Simulation summary

[r²SCAN] TaUBiO6 in Pc, #7: formation energy per atom = -2.78 eV atom⁻¹
[r²SCAN+U] NiSb2O4 in P4_2/mbc, #135: mass per unit volume = 5.75 g/cm³, energy relative to the most stable decomposition products = -28 meV/atom
[r²SCAN+U] Ni3Ba3O8 in P-3m1, #164 (remark: the magnetic order is undecided): magnetization M = 0.43 Bohr magnetons per atom
[r²SCAN] ZnOs3Lu2 in P6_3/mmc, #194: mass per unit volume = 15.85 g/cm³, energy relative to the most stable decomposition products = 65 meV/atom, E_coh = 6.09 eV atom⁻¹, density of states at the Fermi level = 0.70 per eV per atom
[HSE06] MgCaCsCl5 in C2/c, #15: theoretical band gap E_g = 6.67 eV
[DD-r²SCANH] Si2O3(OH)2·2H2O in Cc, #9: E_g^dir − E_g (DD-r2SCANH) = 0.04 eV
[PBEsol+DMFT at 600 K with U = 7.3 eV] α-VSr2O4 in I4/mmm, #139, u: 7.3, double counting: following, kelvin: 600: magnetic-ion contribution to the states at the poorer edge of the DMFT gap (0 if there is no gap or a wide band sets it) = 0.0 %
[r²SCAN] CrZr4Si3 in I4/mcm, #140: formation energy per atom = -0.74 eV atom⁻¹
[r²SCAN+rVV10] FeRbTe2 in C2/c, #15: magnetization M = 0.00 Bohr magnetons per atom
[r²SCAN] BiCaK in F-43m, #216: formation energy per atom = -0.58 eV atom⁻¹
[r²SCAN] CoCu2Ga6 in Immm: atomic volume = 15.4 Å³ per atom
[r²SCAN] FeMnCsN2 in Cmme, #67: mass per unit volume = 5.53 g/cm³, energy relative to the most stable decomposition products = 19 meV/atom, E_coh = 3.95 eV atom⁻¹
[r²SCAN] NbReTe in F-43m: mass per unit volume = 11.14 g/cm³, energy relative to the most stable decomposition products = 413 meV/atom, E_coh = 5.41 eV atom⁻¹
[r²SCAN+U+rVV10] CrRb2F4 in P2_1/c, #14: theoretical direct gap E_g^dir = 2.98 eV
[the Wannier-Mott model (on r²SCAN's masses and permittivity)] Ra2TeF2 in I4/mmm, #139: Wannier-Mott exciton binding energy = 0.306 eV, a_exc (Wannier-Mott) = 5.8 angstrom
[r²SCAN] IrCo4Fe3 in Im-3m, #229: atomic volume = 11.9 Å³ per atom
[r²SCAN] ZnPH in Pmn2_1, #31: magnetization M = 0.00 Bohr magnetons per atom
[HSE06] HgYCsTe3 in Cmcm, #63: theoretical direct gap E_g^dir = 1.74 eV
[HSE06] LiSbSeS in Cc, #9: formation energy per atom = -0.69 eV atom⁻¹
[PBEsol, fully quasi-harmonic] In4Pt5Sc2 in P3m1, #156: mean linear thermal expansion coefficient at room temperature (full QHA, PBEsol) = 15.3 ×10⁻⁶ K⁻¹
[r²SCAN] Ta2BaNaO6 in Fm-3m, #225: atomic volume = 13.0 Å³ per atom
[r²SCAN+U] CrLi4F6 in Cmmm, #65: maximum local moment m_max = 2.85 μB, saturation magnetization = 0.00 T, magnetic energy difference ΔE = E_other − E_FM (lowest-energy other order) = -308.2 meV per magnetic atom
[r²SCAN] PtYb in Pm-3m, #221: mass per unit volume = 15.01 g/cm³, energy relative to the most stable decomposition products = 32 meV/atom, E_coh = 5.02 eV atom⁻¹, density of states at the Fermi level = 2.22 per eV per atom
[PBE] PbSc3N in Pm-3m, #221: mass per unit volume = 6.53 g/cm³, energy relative to the most stable decomposition products = -27 meV/atom, E_coh = 5.16 eV atom⁻¹, density of states at the Fermi level = 0.68 per eV per atom